| crystal | symmetry | functional | remark | alloy formation enthalpy from the P2/m parent compounds Rb$_{4}$AuI$_{2}$Cl and Cs$_{4}$AuI$_{2}$Cl [meV per atom] |
|---|---|---|---|---|
| CsRb$_{3}$AuI$_{2}$Cl | Pm | DFT-HSE06 | doubtful: it includes the strain energy of another functional's geometry | 2.157 |